Simulation summary

| Formula | Space group | Case | Method | Result |
|---|---|---|---|---|
| zirconium pentatelluride | - | freestanding sheet, +1.6% biaxial strain in its plane | DFT (r2SCAN) | average nearest-neighbor distance ⟨d$_{NN}$⟩ 2.895 Å; separation of the outermost nuclei along the surface normal 5.406 Å; smallest first-neighbour distance of zirconium 2.989 Å; longest Zr bond length in the first coordination shell 3.027 Å |
| ZrPtS4 | P2/m | +3% uniaxial strain along [001], other dimensions held | PBE+D3(BJ) | average nearest-neighbor distance ⟨d$_{NN}$⟩ 2.455 Å; smallest first-neighbour distance of sulfur 2.423 Å; longest S bond length in the first coordination shell 2.569 Å |
| Ba2Fe4P3Br3 | Amm2 | +3% uniaxial strain along [100], other dimensions held | DFT (PBEsol) | average nearest-neighbor distance ⟨d$_{NN}$⟩ 2.482 Å; smallest first-neighbour distance of phosphorus 2.242 Å; longest P bond length in the first coordination shell 2.320 Å |
| Y$_{3}$AlO$_{6}$ | R3 | -3.6% uniaxial strain along [11-20], other dimensions held | DFT (PBEsol) | average nearest-neighbor distance ⟨d$_{NN}$⟩ 1.998 Å; smallest first-neighbour distance of yttrium 2.127 Å; longest Y bond length in the first coordination shell 2.381 Å |